## GaN, Al_Ga-F_N associate, charge +1, spin 1/2, about Cs symmetry, nucleus: Ga with 3 N at 1.89 to 1.91 Å, 3.4 Å from the atom with the most spin, mean of 2 alike
hybrid DFT (HSE06) results
remark: this charge is never the stable one; the isotropic part lacks core polarization
⁶⁹Ga A-tensor eigenvalue of least magnitude: 89.3 MHz
middle principal value of A(⁶⁹Ga) by magnitude: 90.3 MHz
⁶⁹Ga principal hyperfine coupling constant (largest in magnitude): 132 MHz